Calculated properties

With r2SCAN molecular dynamics, we obtain for one impact of a neutral 25 eV Ar atom on initially bare TiN(100), after adding 8.4 Cl per nm² (incident along the normal, aimed at a point 0.1 Å from the highest atom, which is Cl, on a line that passes 0.10 Å from Cl 2.2 Å above the top and 0.10 Å from Ti at the top, slab at 0 K, depths below the host's highest atom, negative above it) (remark: one trajectory, not a mean) a depth coordinate of the projectile at time 1.2 fs of -5.87 Å, a depth coordinate of the projectile at time 7.1 fs of -5.22 Å, a depth coordinate of the projectile at time 13.1 fs of -4.57 Å, a depth coordinate of the projectile at time 19.4 fs of -3.93 Å, a depth coordinate of the projectile at time 26.1 fs of -3.46 Å and a depth coordinate of the projectile at time 35.5 fs of -3.29 Å.

Calculations on bismuth oxyselenide in I4/mmm (anti-ThCr2Si2-type structure) with r2SCAN yield a Bader atomic charge on Bi, site with 4 O neighbours of 1.76 e, a QTAIM atomic charge of O at the site neighbouring 4 Bi and 4 O of -1.23 e and a Bader charge of Se (on the site beside 8 Bi and 8 O and 4 Se) of -1.05 e.

With HSE06, we obtain for As substitutional at the Se site of freestanding single-layer 1T-HfSe$_2$ (remark: such sites, shapes and spins missed their lab check) a μ$_{spin}$, net, at charge -1 of 0.0 Bohr magnetons, a shortest As–Hf bond length, charge state -1 of 2.60 Å and a Bader (QTAIM) charge of the As atom, q = -1 of -1.24 e.

Calculations on MgZnO2 (Pmc21) with Al on 12.5% of the Zn sites (2.6×10²¹ cm⁻³) (ordered alloy, periodic array of neutral dopants, at the undoped r2SCAN lattice, no spin-orbit coupling) with HSE06 on r2SCAN geometries (remark: not checked against measurements) yield an electron Fermi energy referenced to the conduction band edge of 1.662 eV.

Calculations on CH$_2$OH adsorbed on Ru(0001) precovered with 1.3 hfac per nm² (1.59 nm² cell, hfac: hexafluoroacetylacetonate) with rev-vdW-DF2 (remark: this method missed its lab check on clean surfaces) yield a formation energy w.r.t. CH$_4$(g) + H$_2$O(g) + H$_2$(g) of 0.43 eV.

With HISS, we obtain for an interstitial H atom near the interface of a SiO$_2$ layer on Ge(001) (2.4 Å into the amorphous SiO2 from interface 2, bonded to 1 O at charge +1, bonded to 1 H at charge -1) (remark: one site in one model; a metastable level in HSE06; the defect moves or rebonds away from this site; the same calculation in HSE06 missed its lab check) a thermodynamic charge-state transition energy (0/-1) from the top of the germanium valence band of 0.12 eV.

With rev-vdW-DF2, we obtain for the reaction Ir(EtCp)(cod)* → Ir(EtCp)* + cod* on Ir(100) (cod: 1,5-cyclooctadiene) (remark: this method missed its lab check; only an estimate, as no saddle converged) an activation energy from the adsorbed reactant of 3.24 eV and a transition-state energy relative to the gas-phase reactant of 1.43 eV.

With TASK, we obtain for a Ga dangling bond (backed by three N) with added NH2 near the interface of Al2O3 on Al0.25Ga0.75N(0001) (0.8 Å into the Al0.25Ga0.75N from interface 1, the Ga face, (0001), of Al0.25Ga0.75N against Al2O3) (remark: one site in one model; one charge is only metastable; the glass itself may hold the carrier; a lower structure may be missing; the passivant also bonds to other atoms; its depth differs with its charge; the same calculation in HSE06 missed its lab check) a thermodynamic charge-state transition energy (+2/+1) from the valence band top of Al$_{0.25}$Ga$_{0.75}$N of -0.22 eV and a thermodynamic charge-state transition energy (+2/0) from the valence band top of Al$_{0.25}$Ga$_{0.75}$N of -0.09 eV.

With rev-vdW-DF2, we obtain for the reaction WH2Cp2(g) + 2 NH3(g) → W(s) + 4 C2H4(g) + 2 HCN(g) (remark: this method missed its lab check, putting depositions too far uphill) an electronic contribution to the reaction energy of 3.67 eV, a ΔG$_{rxn}$ (200 °C, each gas at 1 bar) of 0.85 eV, a ΔG$_{rxn}$ (300 °C, each gas at 1 bar) of 0.30 eV and a ΔG$_{rxn}$ (400 °C, each gas at 1 bar) of -0.24 eV.

With DD-PBE0 on HSE06 geometries, we obtain for the Mn-vacancy pair (Mn$_\text{Ga}$–v$_\text{Ga}$) in hexagonal gallium(III) nitride (charge +1, spin 2, about C1 symmetry) (remark: a state with opposed spins is lower; the ground state is unsure) a net spin magnetization summed over all Ga sites of 0.07 electrons, a net spin magnetization summed over all Mn sites of 2.04 electrons and a net spin magnetization summed over all N sites of 1.89 electrons.

Calculations on Pca2₁ ZrO$_2$ with 6.25% Sn on the cation sites (clamped to the polar phase's (111) plane at -2% biaxial strain, in its own lowest orientation, one quasi-random Zr30Sn2O64 cell) with LDA (remark: not checked against measurements) yield a smallest of the three pseudocubic lattice parameters of 4.982 Å, an intermediate-length cell edge in the pseudocubic setting of 4.992 Å and a longest pseudocubic lattice constant of 5.172 Å.

With r2SCAN ΔSCF on r2SCAN+rVV10 geometries, we obtain for a Si atom (bonded to 2 H and 2 Cl, and to O of the surface) of intact adsorbed SiH2Cl2 on pristine monoclinic ZrO$_2$($\bar{1}$11) (coverage 0.75 per nm²) (remark: its lab check passed, but had no case like this; at best metastable, as a reacted form is lower) an E$_B$(Si 2p3/2) (adsorbate-free surface E$_{vac}$ = 0, calibrated to one experimental line) of 106.94 eV.

With r2SCAN ΔSCF on r2SCAN+rVV10 geometries, we obtain for a surface O atom (bonded to Si, and to Fe of the adsorbate; accepting an H bond from O; 0.5 Å below the adsorbate-free surface's top heavy atom) beside the adsorbed product of the step O-Fe(C5H5)* + O3 → O-Fe(C5H5O3)* (earlier: FeCp2 binds at O-H and loses Cp as CpH) on α-cristobalite SiO$_2$(101) with 4.9 Q³ silanols/nm² (coverage 0.61 per nm²) (remark: its lab check passed, but had no case like this; the product may have lower forms; less sure, as electrons probably drifted into a level that the hole pulls down) an E$_B$(O 1s) (adsorbate-free surface E$_{vac}$ = 0, calibrated to one experimental line) of 536.19 eV, an O 1s relative binding energy (substrate line set to zero) of -1.78 eV and an O 1s final-state shift vs. the substrate line of -0.76 eV.

With r2SCAN, we obtain for an O atom (neighbours Ga at 1.85 Å (which has 5 O), Ga at 1.87 Å (5 O), In at 2.11 Å (6 O)) in non-crystalline In–Ga–Zn oxide with [In]:[Ga]:[Zn] = 1:2:1 (defect-free, quenched sample 7) (remark: not checked against measurements; a learned potential made the glass) an initial-state O 1s binding energy relative to the average for oxygen in the defect-free film of -0.72 eV.

With HSE06, we obtain for nitrogen substituting for oxygen near the interface of amorphous Al$_2$O$_3$ on amorphous InGa$_3$Zn$_2$O$_8$ (0.7 Å into the amorphous Al2O3 from interface 1, at a site bonded to 3 Al) (remark: one site in one model; this method missed its lab check) an isotropic part of the 14N hyperfine tensor at the atom with the largest spin, charge state 0 of 21.3 MHz.

Calculations on CNH$_2$ adsorbed on θ-CuAl$_2$(101) (Al/Cu-terminated) with rev-vdW-DF2 yield a Bader net charge Q$_{ads}$ of -2.08 e, a work-function difference between the surface with and without the adsorbate, one adsorbate per 1.41 nm² of -0.39 eV and a highest-frequency harmonic mode of the adsorbate of 3334 1/cm.

With r2SCAN on HSE06 geometries, we obtain for the Ta-H pair (Ta$_\text{Hf}$–H$_\text{i}$) in hafnium zirconate in Pc (polar orthorhombic phase, Hf and Zr in alternate (001) planes, charge +1, spin 1/2, about C1 symmetry, nucleus: Zr with 7 O at 2.04 to 2.25 Å, 3.46 Å from the atom with the most spin) (remark: hardly checked against measurements for such a metal; this charge is never the stable one; the isotropic part is numerically unsure by about 3 MHz; the isotropic part lacks core polarization; in a test radical the isotropic part was over 25% off the all-electron value) a ⁹¹Zr isotropic hyperfine coupling constant of -9.37 MHz.

Calculations on F on O's site next to F on O's site in rutile TiO2 in P42/mnm (charge 0, spin 1, about C2 symmetry, nucleus: Ti with 6 O at 1.87 to 2.03 Å, 2.87 Å from the atom with the most spin, mean of 2 alike) with PBEsol on HSE06 geometries (remark: hardly checked against measurements for such a metal; much of the isotropic part may be the PAW potential's error; the orbital term is left out, and may be large) yield an isotropic part of the ⁴⁷Ti hyperfine tensor of 1.78 MHz.

Calculations on an O atom (bonded to 2 Ga and 1 Zn; 4.00 Å from the defect) at an O vacancy with one H 2.6 Å away (charge -1; as H on metal; the missing O was bonded to 1 Ga and 3 Zn; the metals nearest to the vacant site are Ga at 1.5 Å, Zn at 1.7 Å, Zn at 1.8 Å, Zn at 3.0 Å and Ga at 3.3 Å) in amorphous In-Ga-Zn oxide (In:Ga:Zn = 1:3:2) with HSE06 on r2SCAN geometries (remark: such values missed their lab check; a learned potential made the glass; metals trap two of the electrons, and in HSE06 such forms are almost never as stable as charge +1) yield a ¹⁷O NMR quadrupolar coupling parameter C_Q of 6.01 MHz.

With RPBE, we obtain for a phosphorus adatom on iron (100) (remark: not checked against measurements) an energy of adsorption from the free atom (negative for stable adsorption) of -5.314 eV.

With r2SCAN+rVV10, we obtain for the etch step *In + *AsH2 + HF(g) → *In-F + AsH3(g) (HF turning AsH2 into AsH3, with its F going to In; once the site has reacted with 2 HF) on bare (110)-oriented In$_{0.5}$Ga$_{0.5}$As substrate (1.46 nm² cell) (remark: its k-points omit Γ, so the gap may be too wide; the alloy is an ordered stand-in) a highest occupied orbital energy of the initial slab on the absolute vacuum scale of -5.48 eV, an energy of the lowest unoccupied state of the initial slab, referenced to vacuum of -3.79 eV, a position of the slab's highest occupied electronic level after the step and loss of any gaseous product (vacuum level set to zero) of -5.74 eV and a lowest unoccupied eigenvalue of the reacted slab, referenced to the vacuum level, with no gas-phase products present of -4.05 eV.

Calculations on nitrogen substituting for oxygen near the interface of amorphous SiO$_2$ on amorphous InGaZnO$_4$ (5.5 Å into the amorphous SiO2 from interface 1, at a site bonded to 2 Si) with HSE06 (remark: one site in one model; a metastable level; includes a wider rearrangement of the stack; not converged with the cell's size; an unsure charge correction; this method missed its lab check) yield a (+4/+3) charge transition level above the a-SiO$_2$ VBM of 0.99 eV and a trap level (+4/+3) below E$_C$ of a-SiO$_2$ of 6.48 eV.

With ωB97M-V/SMD//B3LYP-D4, we obtain for the Sn-O cleavage reaction in the wet etch of Sn silicate by aqueous OH⁻ (model cluster SnF$_3$-OSi(OH)$_3$) (3 further explicit waters, etchant at 1 mol/L, hydrolysis) (remark: this method missed its lab check; the metal has fewer neighbors than in many solids, so may react far more easily than its film; the metal may hold too few waters; ωB97M-V's barriers on metals are below measured ones; forms with a further bridge, which can be much lower, were left out) a gas-phase electronic energy component of the Gibbs free energy of activation at 25 °C of 3.5 kJ/mol, a continuum solvation contribution to the Gibbs energy of activation at 25 °C of 52.2 kJ/mol, a vibrational zero-point term in the activation Gibbs energy at T = 25 °C of -2.0 kJ/mol, a finite-temperature enthalpy correction to the Gibbs free energy barrier (without ZPVE) at 25 °C of -1.2 kJ/mol and a ΔG‡ − ΔH‡ at 25 °C (entropic term, −TΔS‡) of 0.6 kJ/mol.

With RPBE, we obtain for phosphorus at the coincidence-lattice interface between Ru(0001) and the N-terminated (000$\bar{1}$) face of wurtzite-structure AlN (one solute atom per 0.76 nm², matched at 4:3 surface cells, rotated by 30°, AlN strained by 0.5% and 0.5%) (remark: the same calculation in r2SCAN missed its lab check; an idealized interface, with no sites tried inside the AlN) a ΔW$_{sep}$ per solute atom (Rice-Wang), solute on the Ru fracture surface, negative for embrittlement of -0.76 eV.

Calculations on the gas-phase oxidative addition Rh(acac)(cod) + CH4 → RhH(acac)(CH3)(cod) (acac: acetylacetonate, cod: 1,5-cyclooctadiene) with ωB97M-V//ωB97X-D3(BJ) (remark: this method missed its lab check on activation energies) yield an enthalpy of activation at 298 K (singlet pathway, from separated reactants) of 155.5 kJ/mol.

With HSE06, we obtain for a Si vacancy near the interface of pseudomorphic Ge on Si(001) (4.8 Å into the Si from interface 1, at a site bonded to 4 Si) (remark: one site in one model; shallow levels aren't counted) a stable charge q for E$_V$ ≤ E$_F$ ≤ E$_C$ of Ge of -2 e.

With RPBE on r2SCAN+rVV10 geometries, we obtain for a ferroelectric o-phase (Pca21) Hf$_{0.5}$Zr$_{0.5}$O$_2$ (001) layer between two grounded Ta-terminated TaN (111) contacts (8 cation planes thick, ordered alloy, rock-salt TaN strained to fit the film, abrupt single-domain model, polarization counted from cubic fluorite, with 1/2 O added and 1/2 H added for each outermost cation at its top interface, polarized toward the top interface) (remark: not checked against measurements; an electrode reconstructed) an electric field in the film perpendicular to the interfaces (positive in the polarisation direction) of 1.8 MV/cm.

Calculations on the etch step (*N)SiF3 + H2S(g) → *NH + SiF3(SH)(g) (H2S breaking the last Si-N back bond; once the site has reacted with 2 HF; the site also has a dative bond) on β-phase Si$_3$N$_4$ (0001) surface functionalized with NH$_2$ at 6.0 groups/nm² and NH at 6.0 groups/nm² (1.50 nm² cell) with r2SCAN+rVV10 (remark: the reference surface relaxed to a lower form) yield a ZPE correction to the reactant adsorption energy of 0.06 eV.

Calculations on a Mo substitutional on Al (Mo$_\text{Al}$) in InAl$_3$As$_4$ in P$\bar{4}$3m (an ordered alloy) with DD-RSH-CAM (remark: less sure for a partly filled d or f shell) yield a (+1/0) donor level above the valence band of 0.89 eV.

With r2SCAN, we obtain for P on Si's site near the interface of HfO2/SiO2 on Si(001) (2.1 Å into the Si from interface 1, the upper (001) face of Si against SiO2) (remark: one site in one model; one charge is only metastable; includes a wider rearrangement of the stack; the same calculation in HSE06 missed its lab check) a thermodynamic charge-state transition energy (0/-1) from the top of the silicon valence band of 0.94 eV.

Calculations on the reaction in water in which HF and H$_3$O⁺ jointly split the Hf–N bond of a HfF$_3$-NH$_2$ cluster mimicking an oxidized hafnium nitride surface (3 further explicit waters, etchant at 1 mol/L, its parts already together, a path on which the metal first binds the new group) with ωB97M-V/SMD//B3LYP-D4 (remark: this method missed its lab check; the metal has fewer neighbors than in many solids, so may react far more easily than its film; the metal may hold too few waters; ωB97M-V's barriers on metals are below measured ones) yield an overall free-energy barrier ΔG‡ (25 °C, largest climb from the reactants or any earlier minimum) of 47.0 kJ/mol and a per-bond log10 TST rate (rate in s⁻¹) for 1 M preassociated etchant at T = 25 °C of 4.6.

Calculations on a C dangling bond (backed by three C) near the interface of SiO2 on diamond(111) (0.9 Å into the diamond from interface 1, Fermi level at the VBM of diamond, against H2 molecules) with HSE06 (remark: one site in one model; not checked against measurements) yield an E$_{form}$(q = +1) with respect to the H-passivated site of 2.21 eV, an E$_{form}$(q = 0) with respect to the H-passivated site of 2.23 eV and an E$_{form}$(q = -1) with respect to the H-passivated site of 5.44 eV.